TiZn2 Laves phase, -1.5% biaxial strain in the (0001) plane by DFT-PBEsol -> density of states within about 0.4 eV of the Fermi level 1.083 states/eV per atom, energy relative to the unstrained cell 6.077 meV/atom, mean in-plane stress, positive in tension -4.244 GPa